Calculated properties

With WC, we obtain for Sr2Y2AgAuSe2Te4 (space group Amm2) (remark: doubtful: it includes the strain energy of another functional's geometry) a ΔH_mix relative to SrYAuSeTe2 (Cmcm) and SrYAgSeTe2 (Cmcm) of -0.362 meV per atom.